Computed values

## amorphous SiO₂ film surface with an areal OH density of 4.1/nm², reaction [C2F3O2]* + Ru(tmm)(CO)3 → [C2F3O2]Ru(tmm)(CO)2* + CO (Ru(tmm)(CO)3 = tricarbonyl(trimethylenemethane)ruthenium) at a full inhibitor layer of CF3COOH (bound by CF3COOH + OH* → C2O2F3* + H2O; 3.4 per nm²), surface cell area 1.45 nm², p = 10 Pa
transition-state theory on HSE06-D3(BJ)//r²SCAN+rVV10 results
remark: not checked against measurements; an unconfirmed saddle; one patch of a glass that a learned potential made; the slab has a lower form; with estimated vibrations
k_B T² d ln k/dT for the reaction from the adsorbed state at 250 °C: 1.86 eV
log10 of the first-order rate constant for reaction of the adsorbed species, in s⁻¹, at 250 °C: -6.0
base-10 logarithm of the reverse rate coefficient in s⁻¹ at 250 °C: 7.6
log10 γ (γ = reaction probability per collision) at 250 °C: -19.7